Calculated properties

Crystal	Space group	Theory	Atomic volume [A^3/atom]
ordered Si₀.₂₅Ge₀.₇₅O₂	P1, triclinic	PBEsol	16.7
CaLaPt	Cmcm, orthorhombic	r2SCAN+rVV10	30.9